Simulation summary

With r2SCAN molecular dynamics, we obtain for the recoil ejection of SiBr from the surface of H-passivated Si(100)-2×1 (one H on every dimer atom) after H-to-Br exchange at an areal density of 3.4 nm⁻² (recoil: 19.03 eV to whole SiBr, direction: outward normal, Si-Si bonds to surface: 3, depth of group's Si below highest atom: 2.07 Å, cell: 1.18 nm², temperature: 0 K, one trajectory) a net restoring force F acting on the recoiling SiBr at 9.03 fs of 3.37 eV/Å, a net restoring force F acting on the recoiling SiBr at 18.41 fs of 4.55 eV/Å, a net restoring force F acting on the recoiling SiBr at 28.05 fs of 3.92 eV/Å, a net restoring force F acting on the recoiling SiBr at 38.02 fs of 2.67 eV/Å, a net restoring force F acting on the recoiling SiBr at 50.13 fs of 1.66 eV/Å and a net restoring force F acting on the recoiling SiBr at 60.99 fs of 1.70 eV/Å.